SCAN gives LuAlSn [No. 187] a DOS within ~0.2 eV of EF of 0.543 states/eV per atom. HSE gives ZnSeF [No. 5] ((001) biaxial strain, ε = +0.8%) a cell volume per atom of 23.1 Å³/atom.